First-principles data

TaSi₂ [P3₂12], lead on the silicon site, sublattice concentration 1/18 by r2SCAN meta-GGA -> average DOS within approximately ±0.4 eV of the Fermi level 0.284 states/eV per atom
Ru6Ta5MoNi4 [Fmm2] by HSE06 hybrid DFT -> average DOS within approximately ±0.4 eV of the Fermi level 0.703 states/eV per atom
Rh₃Ni₂ [I4/mmm], silver on the rhodium site (next to 4 Ni and 8 Rh), sublattice concentration 1/15 by BEEF-vdW -> average DOS within approximately ±0.4 eV of the Fermi level 1.717 states/eV per atom
FeRh₄ZnIn₂ [P4/mmm], tin on the indium site (site 1 of 2), Sn doping level: 25% by DFT (PBEsol) -> average DOS within approximately ±0.4 eV of the Fermi level 0.605 states/eV per atom, DOS spin polarization near EF -56.93 %, M_tot per cell 8.484 μB, maximum local spin moment 3.275 μB
Au₃Ag₅In₄ [P3m1], neutral silver vacancy defect (next to 12 Ag), 48-atom supercell by HSE06 hybrid DFT -> average DOS within approximately ±0.4 eV of the Fermi level 0.258 states/eV per atom
BaBi₄O₆Br₂ [I4/mmm], neutral oxygen vacancy defect (next to 4 Bi), 26-atom supercell by rVV10 -> average DOS within approximately ±0.4 eV of the Fermi level 0.281 states/eV per atom
Ti₃Cr₃CN₅ [P3m1] by DFT (PBEsol) (remark: not the ground state) -> average DOS within approximately ±0.4 eV of the Fermi level 0.632 states/eV per atom, DOS spin polarization near EF 31.91 %, maximum local spin moment 2.003 μB
Ag₇Cu [P1̄] by r2SCAN meta-GGA (remark: doubtful: the k-mesh, or the interpolation on it, may be too coarse) -> average DOS within approximately ±0.4 eV of the Fermi level 0.236 states/eV per atom
Hf₂Pt₂Se₃Te₅ [P1] by vdW-DF2 -> average DOS within approximately ±0.4 eV of the Fermi level 0.216 states/eV per atom
Ti₃PtC₂ [P6₃/mmc], neutral platinum vacancy defect, 48-atom supercell by HSE06 hybrid DFT -> average DOS within approximately ±0.4 eV of the Fermi level 0.426 states/eV per atom
La2PdCuGe2 [P-6m2], neutral Cu vacancy, 24-atom cell by optB88-vdW -> average DOS within approximately ±0.4 eV of the Fermi level 0.654 states/eV per atom
TaW3S5Se3 [Pm], neutral W vacancy (next to 2 S and 4 Se), 24-atom cell by r2SCAN+D3(BJ) (remark: doubtful: the average over energy may be far from the value at the Fermi level itself, and can even change the other way) -> average DOS within approximately ±0.4 eV of the Fermi level 0.115 states/eV per atom
AlBiS2 [P-1] by OFR2 -> average DOS within approximately ±0.4 eV of the Fermi level 0.116 states/eV per atom
ScHfZr₆ [P6̄m2], tantalum on the zirconium site (site 1 of 2), sublattice concentration 1/18 by HSE06 hybrid DFT -> average DOS within approximately ±0.4 eV of the Fermi level 0.592 states/eV per atom
TaW₅Mo₂ [I4/mmm], neutral molybdenum vacancy defect, 32-atom supercell by DFT (PBEsol) -> average DOS within approximately ±0.4 eV of the Fermi level 0.509 states/eV per atom
HfTi₄N₄ [I4/m], lead on the titanium site, sublattice concentration 1/16 by HSE06 hybrid DFT -> average DOS within approximately ±0.4 eV of the Fermi level 0.337 states/eV per atom